compound & space group & functional & calculated direct gap E$_g$^dir [eV] \\
\hline
CaEu2OsO6 & P21/c & DFT-HSE06 & 0.16 \\
monoclinic C$_8$H$_{16}$N$_2$O$_4$ & P2$_1$/c & r²SCAN+rVV10 & 5.18 \\